First-principles data

According to LAK, Cs₄Bi₂O₅ in No. 8 has an atomic volume of 28.7 A^3/atom.
At the r2SCAN-L level, Zr₂I₅Br in No. 38 (remark: doubtful: it includes the strain energy of another functional's geometry) shows a formation energy from the elements of -1.32 eV/atom.